Calculated properties

formula & space group & method & result \\
\hline
tetragonal CuAuHf & P4/nmm, tetragonal & PET-OMat-S (machine-learned potential) & wavenumber of the lowest-lying optical phonon at the Brillouin zone centre (negative if imaginary) 64.17 cm⁻¹ \\
rhombohedral Al2In3P4As & R3m, rhombohedral & DFT-r2SCAN & effective mass of electrons 0.12 mₑ \\